Calculated properties

Cd$_{4}$Zn$_{2}$S$_{3}$Te$_{3}$ [P1], neutral S vacancy (next to 3 Cd and 1 Zn), 24-site supercell by r²SCAN+rVV10 -> calculated largest spacing between adjacent energy levels near the Fermi level 1.012 eV, calculated energy separation between the highest filled and lowest empty states 1.012 eV
TiNi$_{2}$Pd [P4/mmm] by DFT-r2SCAN -> energy relative to the composition-weighted average of TiPd$_{3}$ and TiNi$_{3}$ in their Pm$\bar{3}$m forms 37.57 meV atom⁻¹
Pt$_{2}$Co$_{3}$Ni$_{2}$Al$_{7}$ [P2/m] by HSE12 -> calculated VBM–CBM gap 0.0 eV
orthorhombic ruthenium diboride, Sb-for-Ru substitution, site fraction 1/8 by PET-OMAD-S (machine-learned potential) -> energy of substitution 6.0 eV
CoIn$_{2}$ [Fddd], (010) face, 9.4-Å-thick slab by WC (remark: doubtful: it includes the strain energy of another functional's geometry) -> surface energy per unit area 1.1 J/m^2
pyrochlore indium disilicate, Co-for-In substitution, site fraction 1/8 by DD-r²SCANH (remark: doubtful: the run may have ended in a false, metastable or unconverged electronic or spin state) -> calculated largest spacing between adjacent energy levels near the Fermi level 2.516 eV, calculated energy separation between the highest filled and lowest empty states 1.249 eV, total spin moment per cell 2 Bohr magnetons, largest atomic spin magnetic moment 2.062 Bohr magnetons
BaLuAuTe$_{3}$ [Cmcm] by DFT-r2SCAN (remark: doubtful) -> average high-frequency dielectric constant 8.712, long-wavelength refractive index n$_{∞}$ averaged over polarisation directions 2.952
HfZrSnS$_{6}$, ultrathin sheet by DFT-HSE06 -> ionization potential (IP) 7.3 eV